1. cubic lead(II) titanate [Pm-3m, cubic]: PBE lowest optical phonon at the zone centre (negative if imaginary) -178.3 cm⁻¹
2. Zr3TaC4 [R-3m, rhombohedral]: PET-OMat-S (machine-learned potential) lowest optical phonon at the zone centre (negative if imaginary) 100.5 cm⁻¹
3. In2GaAlO6 [P-6m2, hexagonal], +1.5% uniaxial strain parallel to [0001]: PBEsol lowest optical phonon at the zone centre (negative if imaginary) 85.34 cm⁻¹, mean electronic relative permittivity 4.255, long-wavelength refractive index (mean over directions) 2.063, birefringence (extraordinary less ordinary index) -0.017
4. germanium(II) sulfide, 2D slab: rVV10 lowest optical phonon at the zone centre (negative if imaginary) 85.80 cm⁻¹